Simulation summary

compound  space group  case  functional  remark  result
Ti$_{2}$AlN  P6$_{3}$/mmc  Ti-site K  DFT (r2SCAN)  -  K Bader charge 0.55 e; magnetic moment on the K atom 0 μB; trace of the relaxation volume tensor 15.7 Å3; closest K-N contact 2.56 Å; closest K-Al contact 2.84 Å; closest K-Ti contact 3.10 Å
alpha-quartz SiO2  P3221  Al on Si's site next to interstitial K, charge 0, atom: K with 8 O at 2.38 to 3.01 Å, 1 Al at 2.94 Å and 1 Si at 2.97 Å, part of the defect  DFT (r2SCAN)  -  QTAIM atomic charge of K in the ground state 0.83 e
NiSi  Pnma  K_Si center  DFT (r2SCAN)  -  K Bader charge 0.56 e; magnetic moment on the K atom 0 μB; trace of the relaxation volume tensor 14.9 Å3; closest K-Ni contact 2.56 Å; closest K-Si contact 2.86 Å
ScAl  Pm-3m  K diffusing by the vacancy mechanism, on Sc's site, paired with a vacancy of Sc  DFT (r2SCAN)  -  QTAIM charge of K in the ground-state configuration 0.54 e; μ(K) in the lowest-energy state 0 μB; defect-induced volume change upon relaxation, lowest-energy state 4.4 Å3; shortest K-Al distance in the lowest-energy state 3.07 Å; shortest K-Sc distance in the lowest-energy state 3.27 Å
Ti3SiC2  P6_3/mmc  K diffusing by the vacancy mechanism, on Si's site, paired with a vacancy of Si  DFT (r2SCAN)  -  QTAIM charge of K in the ground-state configuration 0.45 e; μ(K) in the lowest-energy state 0 μB; defect-induced volume change upon relaxation, lowest-energy state 11.6 Å3; shortest K-Ti distance in the lowest-energy state 2.81 Å; shortest K-Si distance in the lowest-energy state 3.12 Å; shortest K-C distance in the lowest-energy state 3.58 Å
K_i in amorphous HfAl2O5  -  charge +1, mean over cells  DFT (r2SCAN)  a learned potential made the glass  Bader net charge qB of K at the top of the migration barrier 0.76 e; transition-state total magnetic moment for migration 0.0 μB; NN distance of K (migration transition state, TS) 2.27 Å; E_strain(TS) of the amorphous host, migration 2.15 eV